PBEsol run on rhombohedral LiCsS in #166 (remark: doubtful) finished: ε∞ (isotropic average) = 4.710, directionally averaged long-wavelength refractive index = 2.170